{"compound": "HoSbTe3", "space_group": "#160", "method": "r2SCAN+rVV10", "enthalpy of formation [eV atom⁻¹]": -0.87}
{"compound": "Sc2S3-type lutetium sesquiselenide", "method": "r2SCAN meta-GGA", "mass density [g/cc]": 7.21, "energy relative to competing phases [meV/atom]": -152, "cohesive energy of the solid [eV atom⁻¹]": 5.34}
{"compound": "Ta3ZnN", "space_group": "#63", "method": "r2SCAN meta-GGA", "mass density [g/cc]": 14.60, "energy relative to competing phases [meV/atom]": 80, "cohesive energy of the solid [eV atom⁻¹]": 6.65, "density of states at the Fermi level [per eV per atom]": 0.34}
{"compound": "(1 3 -1) Na4HgO3 surface", "space_group": "#15", "method": "r2SCAN meta-GGA", "ionization potential [eV]": 3.09}
{"compound": "Ca47NiSn16O16", "space_group": "#42", "method": "r2SCAN meta-GGA", "elastic shear modulus [GPa]": 46, "Young modulus [GPa]": 110}
{"compound": "copper magnesium tin selenide (Cu2MgSnSe4)", "space_group": "#82", "system": "(1 1 0) face", "method": "r2SCAN meta-GGA", "E_surf [J/m^2]": 0.75}
{"compound": "(0 0 1) HfAu2 surface", "space_group": "#139", "method": "r2SCAN meta-GGA", "work function φ [eV]": 5.28}
{"compound": "Sc4AgZn3", "space_group": "R-3m", "system": "neutral Sc vacancy, Sc-rich", "method": "r2SCAN meta-GGA", "energy of formation [eV]": 2.26}
{"compound": "(1 0 5) YFe2B2 surface", "space_group": "#139", "method": "r2SCAN meta-GGA", "E_surf [J/m^2]": 2.16}
{"compound": "Na6MnTe4", "space_group": "P63mc", "system": "neutral Te vacancy, Te-rich", "method": "r2SCAN+rVV10", "energy of formation [eV]": 3.89}
{"compound": "Sr3(BO3)As", "space_group": "#194", "method": "r2SCAN for the defects, against the other code's G0W0 band edges", "p-type limit of EF − EV(G0W0) [eV]": 0.58}
{"compound": "TlY4N3", "space_group": "P63/mmc", "method": "r2SCAN meta-GGA", "elastic shear modulus [GPa]": 78, "Young modulus [GPa]": 193}
{"compound": "Y3Sc2Ga3O12", "space_group": "Ia-3d", "method": "r2SCAN meta-GGA", "average volume per atom [Å³/atom]": 12.2}
{"compound": "(20-21) Y3SnN2 surface", "space_group": "#194", "method": "r2SCAN+rVV10", "E_surf [J/m^2]": 1.45}
{"compound": "ScB12", "space_group": "Fm-3m", "system": "(211) surface", "method": "r2SCAN meta-GGA", "E_surf [J/m^2]": 3.01}
{"compound": "ZnPbBiAs", "space_group": "R3m", "method": "r2SCAN+rVV10", "average volume per atom [Å³/atom]": 31.0}
{"compound": "Sc15IrC8", "space_group": "#156", "method": "r2SCAN meta-GGA", "remark": "the magnetic order is undecided", "magnetization M [μB per atom]": 0.01}
{"compound": "VPd2", "space_group": "#71", "method": "r2SCAN meta-GGA", "average energy of a set of vacancies [eV]": 1.79}
{"compound": "Lu8Y7VO24", "space_group": "P-3m1", "method": "r2SCAN0", "average volume per atom [Å³/atom]": 14.2}
{"compound": "(1 1 0) L12 NbZn3 surface", "method": "DFT (PBEsol)", "E_surf [J/m^2]": 2.23}
{"compound": "(0 1 0) Ga2AlN3 surface", "space_group": "#36", "method": "r2SCAN+rVV10", "E_surf [J/m^2]": 2.26}
{"compound": "ZnTi3N2", "space_group": "#194", "method": "r2SCAN meta-GGA", "surface energy γ of the lowest-energy face in its most stable termination at the nitrogen-rich limit [J/m^2]": 1.71, "work function Φ for the most stable facet and termination at the N-rich limit [eV]": 3.35}
{"compound": "TiNi6Zn5", "space_group": "#10", "method": "r2SCAN meta-GGA", "elastic shear modulus [GPa]": 69, "Young modulus [GPa]": 182}
{"compound": "Mg3Rh3Ga", "space_group": "#65", "method": "r2SCAN meta-GGA", "elastic shear modulus [GPa]": 57, "Young modulus [GPa]": 144}